DFT results

Crystal & Space group & System & Method & Remark & Step dipole moment per period (positive if it lowers the work function) [D] \\
\hline
Co & P6$_3$/mmc, hexagonal & [1-210]-oriented step edge, as found on vicinal surfaces inclined toward (10-10), on the (10-11) face, one-layer step derived from non-reconstructed vicinal (30-32), 12.5 Å terraces capped by a narrowly spaced plane pair, second most energetically favorable edge termination at the PBEsol level, its lowest-coordination site being Co with 6 nearest neighbors & RPBE on rescaled PBEsol geometries & such dipoles came out smaller than the few measured ones & 0.201 \\